DFT results

r²SCAN-D4//PBE0-D3(BJ) predicts that the gas-phase reaction Sc(N(CH3)2)3 → Sc(CH3NCH2)(N(CH3)2) + HN(CH3)2 (remark: the same calculation in ωB97M-V missed its lab check on main-group barriers; the saddle lies below the separated products) has an enthalpy of activation at 298 K for a single step of 142.1 kJ/mol.
CCSD(T)//PBE0-D3(BJ) predicts that the gas-phase reaction AlMeCl2 + HF → AlMeFCl + HCl (remark: not checked against measurements; the saddle lies below the separated products; the reactants first form a complex; the barrier from the reactants' complex may be much higher) has a ΔH^‡ at 298 K for one step, referenced to isolated reactants of -33.4 kJ/mol.
PBE0-D3(BJ)//ωB97X-D3(BJ) predicts that the oxidative addition RhCl(CO)(g) + H₂O(g) → RhH(OH)Cl(CO)(g) (remark: the same calculation in ωB97M-V missed its lab check on activation energies) has an enthalpic barrier at 298 K from infinitely separated reactants along the singlet reaction path of 43.6 kJ/mol.
CCSD(T)//PBE0-D3(BJ) predicts that the gas-phase reaction InH2Et → InH3 + C2H4 (remark: not checked against measurements) has a ΔH‡ (298 K), one step of 145.8 kJ/mol.
PBE0-D3(BJ) gives the gas-phase reaction SnCl3(OEt) → SnCl3(OH) + C2H4 (remark: not checked against measurements) a ΔH‡ (298 K), one step of 237.7 kJ/mol and a one-step activation entropy at 298 K and 1 bar of 21 J/(mol K).
CCSD(T)//PBE0-D3(BJ) gives the gas-phase reaction SiH3(NEtMe) → SiH2 + HNEtMe (remark: not checked against measurements) a ΔH‡ (298 K), one step of 273.8 kJ/mol.
ωB97M-V//ωB97X-D3(BJ) predicts that the oxidative addition RhCl(CO)(g) + SiH₂Cl₂(g) → Rh(SiH₂Cl)Cl₂(CO)(g) (remark: this method missed its lab check on activation energies) has an enthalpy barrier at 298 K with respect to the free reactants on the triplet potential energy surface of 49.3 kJ/mol.
ωB97M-V//ωB97X-D3(BJ) predicts that gas-phase abstraction from SiH₂Cl₂ by atomic hydrogen to form SiH₂Cl and HCl (remark: this method missed its lab check on activation energies; part of the path wasn't followed, so the barrier may be higher) has an enthalpy barrier at 298 K with respect to the free reactants on the doublet potential energy surface of 54.3 kJ/mol.
PW6B95-D3(BJ)//ωB97X-D3(BJ) predicts that the gas-phase oxygen atom transfer reaction CuCl + N₂O → CuOCl + N₂ (remark: the same calculation in ωB97M-V missed its lab check on activation energies; spin-contaminated) has an enthalpic barrier at 298 K from infinitely separated reactants along the singlet reaction path of 95.5 kJ/mol.
CCSD(T)//ωB97X-D3(BJ) predicts that the gas-phase oxygen transfer Ni(CO)3 + N2O → NiO(CO)3 + N2 (remark: the same calculation in ωB97M-V missed its lab check on activation energies; a far lower saddle may exist; its basis overbinds saddles with such heavy atoms, so the barrier is probably too low) has an enthalpy barrier at 298 K with respect to the free reactants on the triplet potential energy surface of 230.4 kJ/mol.
PBE0-D3(BJ)//ωB97X-D3(BJ) gives the gas-phase silylation reaction YCl₃ + Si₂H₆ → Y(SiH₃)Cl₂ + SiH₃Cl (remark: not checked against measurements; the saddle lies below the separated products) an enthalpic barrier at 298 K from infinitely separated reactants along the singlet reaction path of 87.3 kJ/mol.
optB88-vdW//PBE0-D3(BJ) gives the gas-phase reaction Al(CH3CH(CH2)CH3)2I → Al(CH3CH(CH2)CH3)(CH3)I + CH3CHCH2 (remark: the same calculation in ωB97M-V missed its lab check on main-group barriers) an enthalpy of activation at 298 K for a single step of 128.8 kJ/mol.
r²SCAN-D4//PBE0-D3(BJ) predicts that the gas-phase reaction Y(OMe)3 + H2O → Y(OH)(OMe)2 + MeOH (remark: not checked against measurements; the saddle lies below the separated products; the reactants first form a complex; the barrier from the reactants' complex may be much higher) has a ΔH^‡ at 298 K for one step, referenced to isolated reactants of -83.9 kJ/mol.
r²SCAN-D4//PBE0-D3(BJ) gives the gas-phase reaction Al(CH3CH(CH2)CH3)2(dmap) → AlH(CH3CH(CH2)CH3)(dmap) + CH3C(CH2)CH3 (dmap: 1-dimethylamino-2-propoxide) (remark: the same calculation in ωB97M-V missed its lab check on main-group barriers) an enthalpy of activation at 298 K for a single step of 154.6 kJ/mol.
PBE0-D3(BJ) predicts that the gas-phase reaction Ga(iPr)3 + NH3 → Ga(iPr)2(NH2) + C3H8 (remark: not checked against measurements; the barrier from the reactants' complex may be much higher) has a ΔH^‡ at 298 K for one step, referenced to isolated reactants of 48.7 kJ/mol and a single-step activation entropy from isolated reactants at T = 298 K, p = 1 bar of -154 J/(mol K).
PBE0-D3(BJ)//ωB97X-D3(BJ) predicts that the gas-phase reaction HN(CH3)2 + Si(NH2)4 → NH3 + Si(NH2)3(N(CH3)2) (second reactant: a molecular model of an amino group; surface modeled: silicon nitride) (remark: not checked against measurements; part of the path wasn't followed, so the barrier may be higher) has an enthalpic barrier at 298 K from infinitely separated reactants along the singlet reaction path of 90.8 kJ/mol.